DFT results

Crystal  Symmetry  Theory  Result
monoclinic ReSbO2F8  P21/c  r²SCAN+rVV10  computed Eg (direct) 4.42 eV; computed energy gap including spin-orbit interaction 4.20 eV
hexagonal ordered Ta1.5Nb0.5S3  P6322  HSE06  computed Eg (direct) 0.65 eV
BaVSe3  Cmc21  HSE06  computed Eg (direct) 0.25 eV
triclinic C15H11NO2S6  P-1  HSE06  computed Eg (direct) 2.58 eV; computed energy gap including spin-orbit interaction 2.55 eV
cubic Fr3IrH6  Fm-3m  r2SCAN  computed Eg (direct) 3.17 eV; computed energy gap including spin-orbit interaction 2.89 eV; computed minimum vertical band gap in the presence of SOC 2.89 eV
tetragonal LiOH (lithium hydroxide)  P4/nmm  HSE06  computed Eg (direct) 6.15 eV; computed energy gap including spin-orbit interaction 6.14 eV
tetragonal Cs3Pb2I2Br5  I4/mmm  HSE06  computed Eg (direct) 2.52 eV; computed energy gap including spin-orbit interaction 1.54 eV; computed minimum vertical band gap in the presence of SOC 1.54 eV
C14H18Br2I2N2  P-1  HSE06  computed Eg (direct) 3.52 eV; computed energy gap including spin-orbit interaction 3.33 eV; computed minimum vertical band gap in the presence of SOC 3.34 eV